rev-vdW-DF2 gives neutral interstitial Ga in Ga3Hf5 (P63/mcm) (32-atom supercell, Ga-rich conditions) (remark: doubtful: it includes the strain energy of another functional's geometry) an energy of formation of 0.22 eV. MEAM (force field) predicts that neutral interstitial Ag in 4H-Ag (P63/mmc) (36-atom simulation cell, with respect to the elemental phases) has an energy of formation of 3.70 eV. DFT-PBEsol gives a neutral Pt-on-Si antisite defect in PtHfSi (Pnma) (24-atom simulation cell, with respect to the elemental phases) (remark: doubtful: it includes the strain energy of another functional's geometry) an energy of formation of 1.57 eV. PET-OMat-S (machine-learned potential) predicts that a neutral Li interstitial in GeSi5 (P3m1) (24-atom supercell, Ge-rich conditions) has an energy of formation of 0.25 eV.